{"compound": "Cu3In", "space_group": "I4/mmm", "system": "(100) surface, 7.6 Å film", "method": "mBEEF", "remark": "doubtful", "workfunction [eV]": 4.48}